Relaxed structures from a DFT study of interstitial O near the interface of amorphous ZrO2 on amorphous Al2O3

They can include metastable forms and reference structures, such as a clean host or a free molecule. Learned potentials proposed many of the starting structures, and made any amorphous part.

A periodic cell (Al104O317Zr80, charge -1, net moment 1 μB), relaxed in HSE06:
501
Lattice="11 11 0 -11 11 0 0 0 23.5601" pbc="T T T"
Al 3.275 7.13 0.089
Al 3.278 18.135 0.095
O 0.698 4.507 0.164
Zr 0.012 6.553 0.185
O 0.704 15.505 0.153
Zr 0.019 17.551 0.178
Zr 1.089 9.459 0.402
Zr -6.365 13.246 0.426
Zr 4.614 13.233 0.44
Zr 1.087 20.466 0.387
O -1.406 3.082 0.524
O -3.925 7.23 0.546
O 7.106 7.24 0.508
O -1.393 14.082 0.526
O 3.735 5.408 0.551
O -8.727 11.148 0.576
O 2.285 11.141 0.594
O 3.735 16.414 0.561
Zr -2.879 12.769 0.788
Zr 8.104 12.802 0.802
Zr 8.031 8.89 1.04
Zr -6.54 9.986 1.049
O -0.929 8.271 1.065
Zr -2.991 8.913 1.057
Zr 4.455 9.973 1.056
O -0.929 19.273 1.057
O 1.656 7.551 1.267
O 1.627 18.564 1.279
O -6.642 7.765 1.442
O 4.359 7.754 1.439
O -2.423 10.913 1.361
O 8.547 10.949 1.416
O -3.59 4.973 1.61
O -3.59 15.985 1.615
O 0.847 1.956 1.682
O 6.295 9.787 1.727
O 0.853 12.946 1.681
O -4.715 9.808 1.756
Zr -5.662 5.794 1.91
Zr 5.336 5.769 1.905
O -6.695 12.059 1.982
O 4.34 12.051 2.005
O -6.017 14.653 2.012
O 4.983 14.66 2.018
O -0.792 5.845 2.119
O -0.778 16.85 2.112
Zr -0.005 3.819 2.188
Zr -0.013 14.812 2.163
O 0.728 9.812 2.388
O 0.722 20.825 2.375
O -4.093 12.587 2.468
O 6.952 12.634 2.597
O 3.298 9.842 2.714
O -7.71 9.859 2.69
Zr -8.941 11.586 2.765
Zr 2.068 11.587 2.77
O 1.589 4.326 3.122
Zr -0.404 8.079 3.079
O -2.534 8.94 3.118
O 8.49 8.953 3.101
O 1.585 15.327 3.098
Zr -0.346 19.059 3.057
Zr 2.955 7.896 3.252
Zr 2.99 18.936 3.291
Zr -2.73 5.346 3.406
O 3.915 6.101 3.375
O -4.358 6.689 3.402
O 6.648 6.71 3.369
Zr -3.615 10.8 3.446
Zr 7.424 10.784 3.363
Zr -2.728 16.346 3.421
O 3.926 17.141 3.393
O -1.526 3.595 3.581
Zr -5.812 13.338 3.571
Zr 5.161 13.402 3.613
O -1.523 14.603 3.561
O 1.216 7.128 3.91
O 1.265 18.078 3.919
O -1.909 11.718 4.101
O -7.713 12.558 4.113
O 3.274 12.613 4.109
O -4.062 14.905 4.199
O 6.954 14.955 4.247
O 8.998 11.697 4.281
O -1.635 6.951 4.398
O -1.594 17.974 4.377
O -4.958 9.552 4.468
O 6.113 9.632 4.472
O -10.029 11.725 4.475
O 0.979 11.722 4.468
Zr 2.72 4.92 4.634
Zr 2.649 15.987 4.61
O -6.563 14.833 4.741
O 4.406 14.934 4.716
Zr -3.558 7.982 4.889
Zr 7.487 7.957 4.875
O -4.431 12.35 4.938
O -0.06 19.976 4.949
O -0.154 8.954 4.991
Zr -2.645 13.466 4.969
Zr 8.335 13.514 5.047
O 3.483 8.351 5.149
O -7.535 8.442 5.164
O 6.42 12.549 5.206
Zr -0.639 10.843 5.511
Zr 10.41 10.824 5.551
O 1.818 3.369 5.664
O 8.561 9.558 5.718
O -2.569 9.732 5.652
O 1.814 14.404 5.66
O -3.442 16.969 5.655
O -3.508 6.028 5.763
Zr -8.654 12.39 5.974
Zr 2.314 12.402 5.967
Zr -5.105 15.699 5.996
Zr 5.82 15.782 6.023
O 1.62 5.898 6.126
Zr -0.087 7.145 6.068
Zr 4.796 9.464 6.124
Zr -0.056 18.169 6.066
Zr -6.218 9.496 6.206
O -1.05 12.86 6.242
O 1.652 16.955 6.177
O -0.96 1.97 6.292
O -0.785 5.179 6.31
O 4.124 11.413 6.269
O -6.816 11.475 6.324
O -0.73 16.195 6.26
O 4.192 5.873 6.385
O 4.199 16.953 6.502
O 6.508 8.332 6.638
O -3.258 14.483 6.642
O -3.234 3.498 6.72
O -4.489 8.377 6.685
O -9.712 10.877 6.791
O 1.258 10.87 6.774
Zr 0.75 4.124 7.215
O 4.866 14.285 7.211
Zr 0.786 15.156 7.242
O -6.027 14.314 7.284
O 1.145 8.076 7.429
Zr 5.742 12.442 7.404
Zr -2.497 5.29 7.538
Zr -2.419 16.217 7.501
O 1.116 19.119 7.461
Zr 2.943 6.891 7.556
Zr 7.816 9.726 7.578
Zr -3.207 9.774 7.602
O -1.108 10.461 7.585
O 9.931 10.503 7.612
O 7.781 11.83 7.617
O -1.565 7.309 7.657
Zr -5.325 12.452 7.707
Zr 2.907 17.947 7.715
O -1.558 18.272 7.657
O -3.266 11.87 7.767
O 1.609 2.35 7.93
O 3.795 8.723 7.941
O 5.819 10.382 7.88
O 1.586 13.324 7.903
O -4.563 5.273 8.011
O -7.238 8.782 8.012
O -5.198 10.371 7.999
O -4.484 16.348 7.95
Zr -1.452 1.643 8.256
Zr -1.428 12.627 8.27
O -0.95 14.691 8.309
Zr 0.723 9.861 8.429
O -0.959 3.756 8.456
O 1.617 5.459 8.523
Zr 0.75 20.889 8.48
O 1.568 16.485 8.561
O 3.981 12.008 8.843
O -7.012 12.042 8.896
Zr 5.098 15.225 9.058
Zr -5.763 15.374 9.132
O 6.165 13.42 9.21
O 4.066 6.135 9.385
O -4.851 13.524 9.404
O 0.009 0.793 9.537
O -2.664 9.265 9.493
O 8.39 9.259 9.466
Zr 4.33 10.077 9.487
O 0.023 11.711 9.499
O -2.305 16.529 9.525
O 4.108 17.079 9.465
O -2.409 5.62 9.563
Zr -6.676 10.128 9.663
O 3.339 3.623 9.839
O 2.2 10.378 9.763
O -8.818 10.48 9.813
Zr -8.793 12.782 9.814
Zr 2.303 12.798 9.762
O 3.199 14.663 9.785
Zr -1.556 7.474 9.943
Zr -1.522 18.408 9.882
O 0.086 8.692 10.047
O 0.045 19.736 10.049
O -2.072 2.192 10.13
O 5.77 8.502 10.136
O -1.972 13.189 10.145
O -5.269 8.593 10.235
O 2.284 18.425 10.3
Zr 2.219 5.271 10.426
Zr 2.096 16.364 10.513
O 0.909 3.703 10.639
Zr -1.416 4.091 10.623
O 2.31 7.332 10.601
O 5.891 10.947 10.611
O 0.814 14.737 10.681
Zr -1.389 15.078 10.732
O -5.161 11.115 10.752
O -0.413 6.043 11.111
Zr -6.552 7.308 11.101
Zr 4.452 7.384 11.087
Zr 5.712 12.872 11.112
O 5.604 15.019 11.083
O -0.3 17.125 11.093
Zr 7.305 9.589 11.175
Zr -3.748 9.71 11.217
O -5.391 15.306 11.155
Zr -5.543 13.144 11.279
O 3.696 9.235 11.42
Zr -0.761 11.832 11.439
O -7.406 12.445 11.411
O 3.799 12.583 11.427
Zr -0.818 0.89 11.478
O -7.389 9.14 11.487
O -2.688 18.723 11.48
O -2.55 7.901 11.622
Zr 1.589 9.016 11.569
Zr 1.516 19.928 11.602
O 1.39 12.417 11.689
O 1.234 1.439 11.807
O 8.227 11.331 11.935
O -2.656 11.264 11.96
O -2.782 4.469 12.128
O -0.819 2.806 12.245
O -4.843 6.574 12.196
O 3.242 16.936 12.201
Al -4.496 4.845 12.289
O 3.436 5.732 12.271
O -0.012 10.118 12.326
O -2.393 15.511 12.266
O -0.065 21.116 12.299
Al 0.894 3.194 12.379
O 5.903 6.683 12.39
O -0.723 13.577 12.37
Al 0.929 14.147 12.379
Al -5.784 16.037 12.826
Al -0.24 6.276 12.865
Al -8.291 12.17 12.933
Al 2.797 12.203 12.881
O -4.374 13.006 12.867
Al -0.274 17.26 12.891
O 1.113 7.452 13.043
O 6.493 13.078 12.964
O 1.116 18.448 13.038
Al -3.467 7.376 13.112
O 7.047 9.075 13.136
Al -3.5 18.264 13.071
O 0.77 4.827 13.214
O -4.085 9.12 13.169
O 0.695 15.774 13.218
O -6.319 14.209 13.258
O 2.144 10.433 13.398
O -8.911 10.449 13.46
Al 8.114 12.308 13.54
O 2.265 13.878 13.534
O 2.197 2.862 13.575
Al -2.856 12.268 13.568
O -1.894 6.298 13.689
Al 2.607 6.58 13.733
O -1.924 17.454 13.745
O -6.752 11.603 13.794
O 4.269 11.608 13.813
O 9.851 11.78 13.831
Al 2.734 17.582 13.812
O -4.392 4.602 14.047
O -1.233 11.624 14.02
Al -2.661 15.496 14.044
Al -2.607 4.549 14.14
O 3.555 8.092 14.071
O -7.445 8.174 14.147
Al 0.325 10.651 14.094
O -4.417 15.591 14.056
Al 0.312 21.668 14.075
Al -5.436 12.654 14.302
Al -7.394 10.009 14.448
Al 3.606 9.972 14.417
Al 5.641 12.482 14.415
O -2.349 2.816 14.454
O -2.355 13.785 14.486
O 4.495 5.693 14.566
O 4.39 16.837 14.643
O 7.036 11.398 14.72
O -4.053 11.491 14.734
Al 6.864 9.598 14.82
Al -4.172 9.734 14.84
Al 1.532 15.059 14.842
Al 1.551 4.067 14.869
O -4.217 7.3 14.893
O 6.754 7.327 14.899
O 0.879 12.182 15.046
O 0.849 1.177 15.13
Al -0.774 2.119 15.102
Al 4.914 7.436 15.1
Al -0.778 13.098 15.099
Al -6.091 7.507 15.176
O 2.037 5.8 15.256
Al 5.389 15.58 15.307
O 1.962 16.802 15.258
O 5.162 9.433 15.37
O -0.135 9.597 15.428
Al -5.54 15.455 15.414
O -0.203 20.631 15.406
O -0.156 3.83 15.479
O -5.823 9.456 15.465
O -0.145 14.797 15.504
O 5.233 13.766 15.579
O 8.23 9.132 15.836
O -2.779 9.189 15.809
O -5.714 13.68 15.755
O 3.084 10.777 15.941
O -2.566 5.176 15.972
O -7.864 10.837 15.978
O -2.568 16.182 15.955
Al -2.765 18.233 16.008
Al -2.804 7.322 16.072
O 2.404 3.173 16.19
Al -8.803 12.331 16.244
Al 2.191 12.315 16.208
O 2.404 14.16 16.166
O -1.034 7.066 16.398
O -0.999 18.046 16.388
Al -1.664 10.424 16.532
Al 9.295 10.39 16.548
O 9.604 12.2 16.486
Al -0.758 5.181 16.617
O -1.279 12.224 16.569
Al -0.751 16.157 16.598
Al 0.055 8.427 16.721
Al 0.04 19.437 16.692
O 4.302 7.231 16.763
O -6.724 7.279 16.829
Al 2.322 6.238 16.998
Al 2.276 17.232 16.995
O -5.128 15.873 17.109
O 5.826 15.861 17.059
Al -6.675 10.275 17.232
Al 4.322 10.288 17.181
O 1.636 7.892 17.361
Al 5.5 13.374 17.353
O 1.611 18.897 17.352
Al -3.387 4.671 17.503
O 0.742 5.485 17.52
O 5.311 11.689 17.519
Al -5.432 13.285 17.483
O 7.237 13.845 17.542
Al -3.337 15.674 17.529
O 0.721 16.472 17.542
O -3.672 7.114 17.643
O -3.719 13.837 17.643
O -3.629 18.096 17.631
Al 8.491 12.641 17.745
O -0.667 9.674 17.825
O -2.975 10.997 17.796
O 8 10.965 17.802
O -5.624 11.606 17.777
Al -2.425 12.659 17.788
O -0.661 20.689 17.82
Al 5.615 7.542 17.912
O 2.46 12.511 17.924
Al 2.549 3.362 17.983
Al -5.422 7.552 17.971
O -8.494 12.526 17.951
Al 2.506 14.354 17.963
O -1.398 4.381 18.131
O 3.203 5.133 18.098
O 5.516 9.271 18.108
O -1.43 15.366 18.119
O 3.169 16.129 18.084
O -5.524 9.252 18.178
O 2.961 10.048 18.396
O -8.076 10.053 18.403
O -6.582 14.122 18.635
O 4.391 14.124 18.594
Al 4.873 15.934 18.64
Al 4.913 4.941 18.667
Al 6.815 10.233 18.84
Al -4.247 10.321 18.801
Al 2.113 8.64 18.898
Al 2.096 19.633 18.894
O 1.16 3.517 19.139
O 1.133 14.511 19.14
Al 0.152 5.013 19.2
O -3.403 5.114 19.243
Al 0.136 16.025 19.216
O -1.898 2.048 19.316
O -5.731 6.541 19.347
O 5.302 6.574 19.33
O -3.395 16.112 19.276
Al -3.029 6.991 19.434
Al -0.342 10.351 19.43
Al 2.648 11.485 19.446
O -1.82 13.035 19.37
Al -3.018 17.958 19.435
Al -0.337 21.367 19.426
Al -8.347 11.489 19.465
O -3.427 8.887 19.624
O -1.31 6.894 19.675
O 7.607 8.849 19.652
O -10.177 11.629 19.742
O 0.828 11.605 19.746
O -1.292 17.862 19.67
Al -2.211 3.833 19.772
Al -2.209 14.821 19.787
O 0.661 8.967 19.853
O 0.648 19.974 19.858
O 1.09 6.218 20.174
O 3.021 7.899 20.182
O 1.102 17.221 20.179
O 3.015 18.909 20.183
O -4.331 11.41 20.299
O 6.649 11.4 20.261
Al 0.962 2.297 20.406
Al 0.947 13.279 20.394
O -8.289 12.982 20.494
O 2.708 12.981 20.468
O -5.701 15.44 20.474
O 5.301 15.415 20.462
Al -0.022 7.535 20.617
O -1.575 10.746 20.591
O 9.415 10.783 20.572
Al -7.066 14.203 20.606
Al 3.93 14.197 20.599
Al -0.019 18.532 20.615
O -0.765 4.209 20.746
Al -2.762 12.247 20.71
Al 8.211 12.263 20.697
O -7.286 10.621 20.762
O 3.709 10.614 20.758
O -0.769 15.226 20.754
Al 2.662 6.295 21.019
O -3.223 14.009 21.018
O 7.783 14.023 21.027
Al 2.67 17.299 21.023
O -3.784 6.999 21.137
Al -5.303 6.081 21.164
Al 5.703 6.091 21.173
O -3.764 17.98 21.156
Al -3.793 8.745 21.336
O 2.939 4.515 21.36
Al 7.216 8.716 21.365
Al -7.067 8.867 21.396
Al 3.935 8.862 21.396
Al 5.23 11.269 21.449
O 2.948 15.515 21.364
Al -5.761 11.273 21.453
O -5.976 13.226 21.619
O 5.024 13.211 21.611
O -5.38 9.369 21.714
O 5.629 9.364 21.696
Al -4.65 14.461 21.839
Al 6.339 14.458 21.835
O -6.702 6.943 21.939
O 4.3 6.946 21.94
O 0.424 2.403 22.119
O 0.425 13.396 22.111
O 0.039 8.042 22.324
Al -1.515 10.605 22.342
Al 9.48 10.634 22.321
O 0.038 19.04 22.319
O -2.554 12.01 22.477
O 8.415 12.017 22.482
Al -0.68 3.849 22.566
O -4.61 5.073 22.566
O -2.658 9.279 22.588
O 8.354 9.3 22.586
Al -0.674 14.844 22.564
O -4.617 16.073 22.579
O 1.926 6.341 22.674
O 1.933 17.345 22.681
O -1.611 5.494 22.963
O -1.605 16.488 22.965
Al 2.467 4.544 23.133
O -7.91 8.922 23.061
O 3.097 8.923 23.062
O 0.028 10.932 23.086
Al 2.472 15.545 23.135
O 0.009 21.937 23.085
O 5.046 11.34 23.232
O -5.941 11.351 23.232
Al 1.251 1.548 23.514
O 2.751 2.777 23.459
Al -3.28 5.697 23.542
Al 1.241 12.53 23.51
O -4.434 13.704 23.49
O 6.543 13.703 23.506
O 2.747 13.772 23.459
Al -3.272 16.684 23.541

A periodic cell (Al104O317Zr80, charge -2), relaxed in HSE06:
501
Lattice="11 11 0 -11 11 0 0 0 23.5601" pbc="T T T"
Al 3.281 7.127 0.08
Al 3.301 18.124 0.078
O 0.697 4.507 0.158
Zr 0.015 6.561 0.157
O 0.706 15.5 0.154
Zr 0.025 17.548 0.184
Zr 1.092 9.46 0.395
Zr -6.368 13.238 0.423
Zr 4.611 13.23 0.442
Zr 1.093 20.459 0.391
O -1.411 3.082 0.519
O 3.744 5.406 0.542
O -3.876 7.249 0.531
O 7.095 7.226 0.544
O -1.395 14.08 0.52
O -8.731 11.149 0.579
O 2.283 11.144 0.592
O 3.741 16.399 0.553
Zr -2.873 12.761 0.77
Zr 8.101 12.801 0.792
O -0.908 8.287 1.038
Zr -2.965 8.938 1.016
Zr 8.032 8.88 1.024
Zr -6.525 9.981 1.046
Zr 4.458 9.969 1.051
O -0.931 19.263 1.062
O 1.661 7.552 1.254
O 1.626 18.553 1.296
O -6.634 7.749 1.439
O 4.363 7.751 1.433
O -2.409 10.93 1.392
O 8.546 10.948 1.415
O -3.601 4.977 1.613
O -3.586 15.974 1.615
O 0.841 1.957 1.69
O -4.696 9.809 1.734
O 6.299 9.779 1.717
O 0.848 12.943 1.672
Zr -5.679 5.779 1.93
Zr 5.339 5.772 1.903
O -6.675 12.047 1.981
O 4.343 12.05 2.009
O -6.012 14.646 2.011
O 4.975 14.659 2.028
O -0.793 5.859 2.107
O -0.774 16.847 2.122
Zr -0.012 3.831 2.183
Zr -0.008 14.808 2.17
O 0.726 9.815 2.381
O 0.725 20.808 2.387
O -4.074 12.586 2.49
O 6.955 12.637 2.599
O 3.296 9.842 2.706
O -7.712 9.853 2.671
Zr -8.943 11.584 2.77
Zr 2.064 11.588 2.767
O 1.579 4.335 3.117
Zr -0.415 8.079 3.066
O -2.523 8.935 3.096
O 8.499 8.945 3.098
O 1.577 15.319 3.125
Zr -0.351 19.049 3.07
Zr 2.947 7.895 3.241
Zr 7.437 10.784 3.341
Zr 2.972 18.93 3.275
Zr -2.746 5.341 3.413
O 3.908 6.1 3.363
O -4.372 6.687 3.405
O 6.648 6.696 3.386
Zr -3.586 10.794 3.449
Zr -2.723 16.345 3.415
O 3.908 17.133 3.398
O -1.533 3.598 3.58
Zr -5.809 13.331 3.569
Zr 5.155 13.408 3.627
O -1.512 14.608 3.576
O 1.206 7.139 3.901
O 1.259 18.05 3.957
O -1.9 11.74 4.134
O -7.724 12.578 4.097
O 3.256 12.634 4.1
O -4.045 14.913 4.211
O 6.943 14.955 4.25
O 8.988 11.688 4.301
O -1.644 6.948 4.396
O -1.594 17.966 4.391
O -4.945 9.553 4.456
O 6.133 9.642 4.464
O -10.025 11.714 4.485
O 0.973 11.732 4.469
Zr 2.719 4.915 4.629
Zr 2.631 16.003 4.643
O -6.555 14.839 4.723
O 4.39 14.942 4.734
Zr -3.563 7.979 4.88
Zr 7.494 7.961 4.88
O -0.164 8.96 4.985
O -4.43 12.376 4.987
Zr -2.641 13.481 4.992
O -0.048 19.967 4.964
O 3.487 8.361 5.13
O -7.539 8.451 5.125
Zr 8.329 13.513 5.054
O 6.406 12.568 5.221
Zr -0.634 10.842 5.528
O -2.578 9.744 5.637
Zr 10.419 10.821 5.576
O 1.826 3.365 5.66
O 8.585 9.543 5.735
O 1.801 14.423 5.69
O -3.443 16.977 5.685
O -3.524 6.021 5.769
Zr -8.648 12.378 5.983
Zr 2.308 12.416 5.964
Zr -5.119 15.707 5.993
O 1.618 5.904 6.107
Zr -0.091 7.144 6.06
Zr 4.797 9.48 6.105
Zr 5.793 15.787 6.056
Zr -0.034 18.172 6.089
Zr -6.228 9.469 6.207
O 4.114 11.421 6.241
O 1.648 16.945 6.249
O -0.966 1.973 6.3
O -0.791 5.181 6.303
O -6.815 11.438 6.253
O -1.047 12.877 6.312
O -0.741 16.197 6.308
O 4.183 5.877 6.366
O 4.184 16.968 6.536
O 6.509 8.342 6.63
O -3.255 3.495 6.722
O -4.482 8.359 6.675
O -3.256 14.489 6.666
O -9.715 10.871 6.801
O 1.255 10.886 6.775
Zr 0.748 4.122 7.209
O 4.813 14.295 7.247
O -6.053 14.309 7.254
Zr 0.779 15.167 7.288
O 1.145 8.082 7.422
Zr 5.74 12.463 7.409
Zr -2.507 5.28 7.535
Zr -2.46 16.246 7.511
O 1.107 19.108 7.513
Zr 2.944 6.898 7.551
O -1.572 7.315 7.645
Zr -3.203 9.758 7.596
Zr 7.815 9.751 7.575
O -1.111 10.449 7.576
O 9.94 10.52 7.636
O 7.787 11.846 7.629
Zr -5.31 12.444 7.642
O -1.567 18.269 7.69
O 5.819 10.396 7.846
O -3.244 11.865 7.812
Zr 2.908 17.928 7.821
O 1.6 2.354 7.924
O 3.81 8.726 7.918
O 1.57 13.339 7.924
O -4.58 5.243 8.034
O -7.234 8.773 8.034
O -5.182 10.366 7.954
O -4.517 16.341 7.952
Zr -1.439 1.652 8.278
Zr -1.454 12.645 8.312
O -0.966 3.764 8.446
Zr 0.719 9.861 8.426
O -0.997 14.724 8.404
O 1.613 5.476 8.494
Zr 0.769 20.897 8.524
O 1.548 16.445 8.658
O -6.993 12.03 8.775
O 3.995 12 8.796
Zr 5.054 15.24 9.103
Zr -5.801 15.332 9.116
O 6.163 13.438 9.204
O -4.809 13.526 9.333
O 4.086 6.129 9.378
O -2.661 9.264 9.489
O 8.394 9.275 9.454
Zr 4.347 10.058 9.474
O -0.036 11.695 9.489
O 4.155 17.121 9.46
O 0.034 0.816 9.57
O -2.423 5.621 9.55
O -2.384 16.563 9.57
Zr -6.638 10.162 9.688
O 2.211 10.376 9.737
Zr 2.385 12.817 9.74
O 3.291 3.65 9.844
O -8.775 10.529 9.762
Zr -8.731 12.748 9.793
Zr -1.561 7.48 9.927
O 3.114 14.7 9.905
Zr -1.515 18.476 9.865
O -2.069 2.217 10.143
O 5.785 8.486 10.13
O 0.075 8.729 10.06
O 0.04 19.753 10.09
O -5.265 8.594 10.278
O -1.927 13.255 10.344
Zr 2.2 5.309 10.411
O 2.262 18.391 10.365
O 2.34 7.366 10.54
O 5.943 10.946 10.533
Zr -1.421 4.123 10.632
O 0.798 3.858 10.671
O -5.012 11.116 10.654
Zr -1.406 15.183 10.657
Zr 1.916 16.4 10.688
O 0.594 14.658 10.799
O -0.292 17.109 11.044
O -0.486 6.117 11.113
Zr -6.579 7.309 11.13
Zr 4.479 7.359 11.095
Zr 5.821 12.856 11.116
O 5.627 14.994 11.099
O -5.301 15.26 11.122
Zr 7.316 9.601 11.172
Zr -3.712 9.678 11.236
O -7.207 12.387 11.241
Zr -5.329 13.12 11.283
O 3.73 9.232 11.385
O 3.906 12.548 11.393
Zr -0.76 0.932 11.511
Zr 1.625 9.035 11.55
O -7.404 9.16 11.461
Zr -0.677 11.807 11.459
O -2.714 18.712 11.456
O -2.571 7.879 11.612
O 1.481 12.422 11.595
O 1.435 1.617 11.797
Zr 1.506 19.907 11.769
O 8.256 11.342 11.925
O -2.48 11.126 12.096
O -2.777 4.48 12.168
O 3.391 5.692 12.24
O -4.863 6.548 12.229
O 3.262 16.869 12.196
O -0.817 2.809 12.278
Al -4.506 4.827 12.329
O -0.04 21.195 12.271
Al 0.854 3.308 12.404
O 5.894 6.578 12.379
O 0.018 10.161 12.378
Al 0.935 14.039 12.472
O -1.781 15.605 12.628
Al 2.88 12.154 12.831
Al -5.822 15.863 12.815
Al -0.32 6.366 12.86
O 1.102 7.479 12.923
Al -7.86 12.822 12.851
O -4.219 12.806 12.872
Al -0.453 17.088 12.908
O -0.471 13.094 12.998
O 6.535 13.066 12.996
O 1.037 18.311 13.009
Al -3.487 7.36 13.118
O 6.957 9.077 13.105
O -6.383 13.992 13.078
Al -3.561 18.285 13.059
O -4.102 9.093 13.175
O 0.867 15.749 13.161
O 0.654 4.937 13.256
O 2.226 10.421 13.314
O 2.108 3.066 13.629
O -9.034 10.03 13.568
Al 8.145 12.28 13.569
O 2.318 13.768 13.572
O -1.955 6.351 13.72
Al 2.508 6.578 13.661
Al -2.849 11.969 13.729
O -6.854 11.601 13.764
O 4.34 11.55 13.768
O 9.869 11.76 13.846
Al 2.651 17.506 13.779
O -1.971 17.805 13.857
O 3.578 8.02 13.987
O -4.356 15.44 14
O -4.392 4.554 14.083
O -7.418 8.045 14.05
Al -10.645 10.646 14.114
Al -2.605 4.528 14.167
Al 0.382 10.494 14.162
Al -5.443 12.629 14.221
Al -2.634 15.214 14.188
Al 3.629 9.936 14.386
Al -7.468 9.971 14.409
Al 5.671 12.432 14.418
O -2.333 2.792 14.481
O 4.542 5.55 14.521
O -1.425 11.131 14.61
O -2.389 13.524 14.571
O 7.059 11.351 14.734
O 4.372 16.71 14.678
Al 6.839 9.544 14.823
O -4.185 11.355 14.8
Al 1.577 15.032 14.838
Al 1.513 4.139 14.937
O -4.262 7.326 14.924
O 6.7 7.303 14.868
Al -4.246 9.586 14.89
Al 4.883 7.313 15.03
O 0.878 1.168 15.109
Al -0.745 2.099 15.111
O 0.417 9.112 15.146
O 0.868 12.022 15.09
Al -0.714 13.004 15.065
O 2.059 5.843 15.244
Al -6.15 7.401 15.157
Al 5.387 15.483 15.342
O 1.959 16.773 15.279
O 5.136 9.402 15.364
O -0.141 14.789 15.409
Al -5.468 15.391 15.399
O -0.236 20.623 15.442
O -0.175 3.826 15.509
O -5.928 9.376 15.464
O 5.245 13.659 15.64
O -5.685 13.636 15.721
Al -2.631 18.177 15.731
O 8.232 9.082 15.801
O -2.803 9.16 15.87
O 3.151 10.794 15.915
O -2.513 16.082 15.868
O -2.572 5.151 15.984
O -7.866 10.841 15.96
Al -2.809 7.324 16.1
O 2.399 3.188 16.203
Al -8.783 12.339 16.22
Al 2.193 12.269 16.209
O 2.378 14.115 16.171
Al -1.791 10.619 16.412
O -0.937 17.976 16.366
O -1.056 7.044 16.459
Al 9.302 10.344 16.535
O 9.649 12.169 16.497
Al -0.767 5.182 16.637
Al 0.105 8.392 16.639
Al -0.69 16.115 16.582
O 4.288 7.141 16.701
O -1.151 12.409 16.706
Al 0.045 19.401 16.702
O -6.786 7.203 16.832
Al 2.367 6.238 16.998
Al 2.337 17.214 17.003
Al 4.339 10.209 17.146
O 5.832 15.815 17.072
O -5.131 15.882 17.085
Al -6.678 10.258 17.185
O 1.647 7.839 17.402
Al 5.527 13.272 17.416
O 1.612 18.866 17.372
Al -3.391 4.637 17.508
O 0.767 5.443 17.5
Al -5.394 13.27 17.465
Al -3.327 15.844 17.539
O 0.777 16.41 17.543
O -3.549 17.931 17.538
O -3.707 7.075 17.647
O -0.614 9.804 17.559
O 7.253 13.798 17.562
O 5.381 11.568 17.671
Al 8.534 12.613 17.744
O -3.719 13.915 17.674
Al 5.671 7.437 17.798
O 8.012 10.947 17.776
O -2.979 11.12 17.761
O -5.614 11.585 17.775
Al -2.381 12.794 17.812
O -0.676 20.636 17.839
O -8.488 12.517 17.938
O 2.514 12.487 17.919
Al 2.55 3.352 17.986
Al -5.458 7.522 17.953
O 5.535 9.159 18.005
Al 2.498 14.327 17.963
O -1.393 4.369 18.149
O 3.202 5.119 18.134
O -5.513 9.231 18.121
O -1.433 15.441 18.127
O 3.191 16.067 18.104
O -8.063 10.038 18.388
O 2.982 10.017 18.378
O -6.563 14.102 18.62
O 4.427 14.069 18.624
Al 6.724 10.271 18.743
Al -4.262 10.364 18.735
Al -6.083 15.915 18.658
Al 4.897 15.886 18.654
Al 2.097 8.632 18.888
Al 2.105 19.627 18.894
O 1.161 3.498 19.147
O 1.123 14.471 19.144
Al 0.163 4.991 19.187
O -3.416 5.086 19.246
Al 0.16 16 19.213
O -1.879 2.025 19.325
O -5.749 6.516 19.34
O 5.324 6.563 19.28
Al -0.372 10.379 19.254
O -3.4 16.147 19.329
Al -3.048 6.988 19.407
Al -8.345 11.479 19.441
Al 2.668 11.46 19.428
O -1.796 13.102 19.414
Al -3.016 17.998 19.419
Al -0.337 21.345 19.422
O -3.42 8.925 19.569
O 7.544 8.861 19.581
O -1.34 6.884 19.667
O 0.571 8.961 19.723
O -10.178 11.615 19.73
O 0.839 11.573 19.695
O -1.305 17.943 19.692
Al -2.21 3.816 19.777
Al -2.224 14.87 19.815
O 0.679 19.983 19.88
O 1.069 6.21 20.17
O 2.965 7.916 20.212
O 1.102 17.221 20.172
O 3.029 18.899 20.181
O -4.332 11.425 20.283
O 6.646 11.379 20.26
Al 0.961 2.275 20.406
Al 0.94 13.227 20.38
O -1.565 10.765 20.493
O -8.286 12.969 20.484
O 2.702 12.951 20.474
O -5.716 15.443 20.471
O 5.294 15.405 20.48
Al -0.044 7.545 20.572
O 9.416 10.756 20.575
Al -7.074 14.2 20.598
Al 3.922 14.174 20.601
Al -0.006 18.543 20.624
O 3.717 10.601 20.745
Al 8.206 12.238 20.687
Al -2.765 12.27 20.696
O -0.767 4.194 20.752
O -7.286 10.615 20.751
O -0.773 15.276 20.765
Al 2.644 6.288 21.009
O -3.227 14.026 21.042
O 7.772 13.998 21.017
Al 2.675 17.29 21.015
Al 5.719 6.102 21.138
O -3.802 7.032 21.095
Al -5.296 6.083 21.153
O -3.771 18.022 21.152
Al -3.783 8.779 21.281
Al 7.208 8.76 21.309
O 2.925 4.506 21.358
Al -7.061 8.869 21.39
Al 3.935 8.853 21.394
Al -5.762 11.276 21.437
Al 5.231 11.262 21.448
O 2.94 15.503 21.358
O -5.984 13.232 21.622
O 5.021 13.203 21.62
O -5.373 9.376 21.698
O 5.622 9.369 21.711
Al -4.664 14.472 21.84
Al 6.338 14.458 21.829
O -6.694 6.936 21.942
O 4.301 6.942 21.913
O 0.426 2.389 22.122
O 0.417 13.393 22.095
Al -1.469 10.598 22.238
O 0.052 8.049 22.284
Al 9.481 10.624 22.322
O 0.061 19.046 22.335
O -4.578 5.082 22.546
O -2.634 9.298 22.538
O -2.516 11.996 22.454
O 8.413 12.007 22.48
Al -0.675 3.843 22.561
O 8.343 9.294 22.574
Al -0.674 14.849 22.557
O -4.61 16.087 22.565
O 1.929 6.338 22.672
O 1.941 17.341 22.679
O -1.604 5.494 22.96
O 0.047 10.924 23.041
O -1.604 16.496 22.981
Al 2.467 4.541 23.13
O -7.901 8.916 23.062
O 3.103 8.923 23.063
Al 2.471 15.539 23.127
O 0.002 21.926 23.101
O -5.947 11.347 23.22
O 5.044 11.342 23.235
Al 1.248 1.546 23.522
O 2.748 2.775 23.467
Al -3.269 5.698 23.549
Al 1.239 12.528 23.497
O -4.437 13.699 23.49
O 6.538 13.712 23.509
O 2.743 13.766 23.455
Al -3.273 16.684 23.542
